Calculations on zirconium tantalum selenide (Zr3TaSe8) (space group P2/m) with optB88-vdW (remark: doubtful: it includes the strain energy of another functional's geometry) yield a formation energy of -1.24 eV/atom.

With PBEsol, we obtain for magnesium cadmium zinc oxide (Mg2CdZn3O6) (space group R3) a formation energy of -1.78 eV/atom.

With PBE+D3(BJ), we obtain for a free-standing 2D crystal of TiSSe (space group R3m) (1-layer) a formation energy of -1.03 eV/atom.

With PBE, we obtain for TaCu3S2Te2 (space group Cmm2) a formation energy of -0.45 eV/atom.

With LDA, we obtain for Ti3MoCo2 intermetallic (space group Fmm2) (remark: doubtful: it includes the strain energy of another functional's geometry) a formation energy of -0.22 eV/atom.

When Ag0.5Au0.5 (alloy, Fm-3m) is measured, the formation enthalpy is -0.0412 eV/atom (solid solution). With PBEsol+D3(BJ), we obtain for AuAg intermetallic (space group P-6m2) (remark: doubtful: it includes the strain energy of another functional's geometry) a formation energy of 0.02 eV/atom.

With LDA, we obtain for potassium lead phosphide (KPbP) (space group Imma) a formation energy of -0.16 eV/atom.

With PBE, we obtain for Zr3Si3N8 (space group R-3m) a formation energy of -0.88 eV/atom.

With PBE+D3(BJ), we obtain for a sheet of Bi2Sb2Se3Te3 (space group Cm) (1 layer) a formation energy of -0.16 eV/atom.

In experiments on PdSi (Pnma), the formation enthalpy is -57.8 kJ/mol. With PBE, we obtain for orthorhombic PdSi (remark: doubtful: it includes the strain energy of another functional's geometry) a formation energy of -0.53 eV/atom.

Calculations on Ti2CTe2 (space group I4/mmm) with rVV10 yield a formation energy of -0.44 eV/atom.

With PBEsol, we obtain for AlGa2As2Sb (space group P3m1) a formation energy of -0.25 eV/atom.

Calculations on a free-standing 2D crystal of ordered In0.5Ga0.5Se0.5Te0.5 (space group R3m) (1-layer) with MACE-MPA-0+D3(BJ) (machine-learned potential) yield a formation energy of -0.31 eV/atom.

Calculations on tantalum niobium vanadium selenide (Ta2NbVSe16) (space group I422) with PBEsol yield a formation energy of -0.53 eV/atom.

With PET-OMat-S (machine-learned potential), we obtain for TiTaNbMo3 (space group Cmm2) a formation energy of -0.07 eV/atom.

With PBEsol, we obtain for yttrium scandium indium nitride (YSc2In2N5) (space group Immm) a formation energy of -1.10 eV/atom.

Calculations on hafnium titanium nitride (HfTi2N3) (space group P-3m1) with PBE yield a formation energy of -1.72 eV/atom.

With PBEsol, we obtain for MgGeN2 (space group P3m1) (remark: doubtful) a formation energy of -0.45 eV/atom.

Calculations on Ge2RhVTe6 (space group R3) with PBE+D3(BJ) yield a formation energy of -0.18 eV/atom.

With PBEsol, we obtain for indium carbide (InC) (space group P6_3/mmc) a formation energy of 1.39 eV/atom.

Calculations on lutetium scandium titanium oxide (LuScTi2O7) (space group C2) with PBEsol yield a formation energy of -3.39 eV/atom.

With r2SCAN, we obtain for ordered Cs0.5Rb0.5Na2BO3 (space group Pmm2) (remark: doubtful: it includes the strain energy of another functional's geometry) a formation energy of -2.16 eV/atom.

With PBE+D3(BJ), we obtain for ordered Hf0.5Ti0.5SeTe (space group P2/m) a formation energy of -0.96 eV/atom.

Calculations on a free-standing 2D crystal of rhombohedral WS2 (1-layer) with r2SCAN+rVV10 (remark: doubtful: it includes the strain energy of another functional's geometry) yield a formation energy of -0.90 eV/atom.

With r2SCAN+D3(BJ), we obtain for a free-standing 2D crystal of In6Te3Se2S (remark: doubtful: it includes the strain energy of another functional's geometry) a formation energy of -0.50 eV/atom.

Calculations on LiAg3Se2 (space group C2/m) with r2SCAN+rVV10 (remark: doubtful: it includes the strain energy of another functional's geometry) yield a formation energy of -0.37 eV/atom.

With LDA, we obtain for Nb8CN5 (space group C222) a formation energy of -1.26 eV/atom.

With r2SCAN, we obtain for a free-standing 2D crystal of ordered Sn0.5Ge0.5Sb2Te4 (space group Cm) (1-layer) (remark: doubtful: it includes the strain energy of another functional's geometry) a formation energy of -0.11 eV/atom.

Calculations on Sr4PdPb (space group Pmn21) with vdW-DF-cx (remark: doubtful: it includes the strain energy of another functional's geometry) yield a formation energy of -0.52 eV/atom.

Calculations on Al8SbAs5Bi2 (space group I-42m) with PET-OMAD-S (machine-learned potential) yield a formation energy of -0.22 eV/atom.

With r2SCAN, we obtain for a free-standing 2D crystal of Bi3Sb3Se3TeS5 (remark: doubtful: it includes the strain energy of another functional's geometry) a formation energy of -0.29 eV/atom.

Calculations on ordered NiGe0.5Si0.5 (space group P2_1) with PBE (remark: doubtful: it includes the strain energy of another functional's geometry) yield a formation energy of -0.26 eV/atom.